Calculated properties

Task: estimate the rev-vdW-DF2 result for substitutional Ag at the Ti site 0.4 Å below the Si/Ti-terminated TiSi(210) surface (axes b < c < a).
Answer: Δz of Ag from the topmost clean-surface atoms (positive outward) -0.29 Å, distance of Ag from the ideal lattice position 0.17 Å, d_min(Ag–Si) 2.51 Å, Bader charge on Ag -0.27 e and max. host atom displacement 0.08 Å